Calculated properties

ordered MoSe1.25Te0.75 (Cm) by r2SCAN+D3(BJ)-ATM => calculated widest DOS gap near the Fermi level E_F 0.853 eV, calculated energy of the lowest unoccupied state relative to the highest occupied state 0.853 eV
HfTaSe3Te (P3m1) by BEEF-vdW => D(E) averaged from about 0.4 eV below to about 0.4 eV above E_F 0.374 states/eV per atom
Ru3Co3Ge2Si4 (Amm2), neutral Ru vacancy (next to 2 Co, 4 Ge, 4 Ru and 4 Si), 36-atom host supercell, chemical potentials taken from the elemental phases by r²SCAN => defect formation enthalpy ΔH_f 0.97 eV
YSc2 (P-3m1), Zr at the Y position, site fraction 1/9 by r²SCAN => lattice parameter a 3.386 Å, lattice parameter c 8.207 Å, avg. dopant–NN distance (12 neighbors) 3.335 Å, change in average atomic volume -1.412 %
PbCdBr2I2 (C2/m) by LDA => calculated widest DOS gap near the Fermi level E_F 2.193 eV, calculated energy of the lowest unoccupied state relative to the highest occupied state 2.193 eV
ordered In0.75Ga0.25Te0.25Se0.75 (Pm), freestanding sheet, 2L by MVS (remark: doubtful) => ionization potential 5.72 eV
TiNi2Al (P63/mmc), neutral antisite Ti on the Ni sublattice, supercell of 32 atoms by r²SCAN => average outward displacement of the defect's nearest neighbors 0.092 Å, largest displacement of a host atom 0.324 Å
MgTiZn6 (P4/mmm), neutral antisite Mg on the Ti sublattice, supercell of 32 atoms by HSE => D(E) averaged from about 0.4 eV below to about 0.4 eV above E_F 0.357 states/eV per atom
La4Zr3ScBi2Sb2 (C2) by HSE => volume 28.8 A^3/atom
TaRh2 (Pnma), (001) surface, 12.3 Å film by HSE => D(E) averaged from about 0.2 eV below to about 0.2 eV above E_F 0.413 states/eV per atom
SrMg2SnSi (I4mm) by HSE => D(E) averaged from about 0.2 eV below to about 0.2 eV above E_F 0.223 states/eV per atom
Ba4H4Se4I3Br (Cm) by r²SCAN => directionally averaged hole effective mass (harmonic mean) 2.223 m₀, mixing energy relative to BaHSeI and BaHSeBr in the P63mc structure 3.658 meV atom⁻¹